Computed values

formula; space group; method; remark; energy of formation [eV per atom]
Rb2Mg2AsSb; P4mm; r²SCAN; -; -0.77
PtAgZn6; P-6m2; PBEsol; -; -0.20
NaLi2BiBr6; R3; HSE06; -; -1.37
MgSnPAs; I212121; PET-MAD-S 1.6 (machine-learned potential); -; -0.40
Pt5ZnSe; P4/mmm; AM05; -; -0.16
BeZn4S5; I-4m2; r2SCAN+rVV10; -; -1.06
In3AlSbAs3; Pmm2; MS2; doubtful: it includes the strain energy of another functional's geometry; -0.24
MgZn4Se3Te2; R3m; HSE06; -; -0.85
TaNb3P4O4; Cm; r2SCAN+D3(BJ); doubtful: it includes the strain energy of another functional's geometry; -1.29
TiMoCAs; P-6m2; PET-OMat-S (machine-learned potential); -; -0.58
BaMgPd2Zn2; P-3m1; LDA; -; -0.50
TaNbN2; Amm2; PBEsol; -; -1.29
InGaPAs; P2221; vdW-DF3-opt2; -; -0.24
AgZr2Au3; P4/mmm; PET-OMAD-S (machine-learned potential); -; -0.41
W3Ge; Pm-3n; RPA@r2SCAN; -; 0.15
Mg3GeO; Imma; PBEsol; -; -1.12
Fr2CdH4; I4/mmm; HSE06; doubtful: it includes the strain energy of another functional's geometry; -0.05
RbLi2SbBr6; R-3; optB88-vdW; -; -1.69
Ga8As5Sb3; R3m; optB88-vdW; doubtful: it includes the strain energy of another functional's geometry; -0.22
W2VS5Te; Cm; LDA; doubtful: it includes the strain energy of another functional's geometry; -0.86
BaHfBi2; R-3m; r²SCAN; -; -0.67
BaPtZnGe2; I-4m2; optPBE-vdW; -; -0.57
TaWGe2; Pm; LDA; -; 0.09
AgSbSn; I4mm; PBEsol+SOC; doubtful: it includes the strain energy of another functional's geometry; 0.08
BaPdSi3; I4mm; MACE-MPA-0 (machine-learned potential); -; -0.48
Cd2Zn2Se3Te; C2; MACE-MPA-0 (machine-learned potential); -; -0.62
MgRh2NiC; P4/mmm; MS1; -; -0.19
Na2InGaS4; I-4; MS-PBEl; -; -0.93
BaPdNiSi; R3m; PBEsol; -; -0.56
In7P2As3Sb2; R3m; LDA; doubtful: it includes the strain energy of another functional's geometry; -0.15
FrAlTe2; P63/mmc; PBEsol; -; -0.60
MgZnInSn; P3m1; SOGGA; -; 0.04